First-principles data

Calculations on the (20-1) surface of MnTa2Se6 (space group C2/m) (ending in Se over 2 Se) with r2SCAN+rVV10 yield a moment within spheres of topmost atoms (Mn) of 3.37 μB.
Calculations on the (101) surface of BaCo2Ge2 (space group I4/mmm) (ending in Ge over Co) with DFT (r2SCAN) yield a moment within spheres of topmost atoms (Co) of 1.63 μB.
With DFT (r2SCAN), we obtain for a (101) slab of iron pernitride (FeN2) (space group Pnnm) (N-terminated, with Fe beneath) a moment within spheres of topmost atoms (Fe) of 2.80 μB.
With r2SCAN+U+rVV10, we obtain for a (010) slab of Cs5FeO4 (space group P21/c) (Cs-terminated, with Cs and Cs beneath) (remark: The ionisation energy lies outside the usual range, so it may be wrong) a moment within spheres of topmost atoms (Fe) of 3.70 μB.
With r2SCAN+rVV10, we obtain for a (10-11) slab of NaGdSe2 (space group R-3m) (terminated by half a layer of Na, with Se beneath) a moment within spheres of topmost atoms (Gd) of 6.98 μB.
Calculations on the (011) surface of Mg2Mn(PO4)2 (space group P21/c) (ending in O over Mg, O, P and O) with r2SCAN+U yield a moment within spheres of topmost atoms (Mn) of 4.18 μB.
Calculations on a (110) slab of Mn2VGe (space group Fm-3m) (Mn2VGe-terminated, with Mn2VGe beneath) with DFT (r2SCAN) yield a moment within spheres of topmost atoms (Mn) of 3.82 μB and a moment within spheres of topmost atoms (V) of 2.20 μB.
Calculations on a (110) slab of Ca3CrN3 (space group Cmcm) (Ca-terminated, with N and Ca beneath) with DFT (r2SCAN) yield a moment within spheres of topmost atoms (Cr) of 0.02 μB.